## rhombohedral Ta2VFe3 (space group R-3m, #166)
r²SCAN results
bulk modulus: 206 GPa

## cubic La4RuZn (space group F-43m, #216)
r²SCAN results
bulk modulus: 48 GPa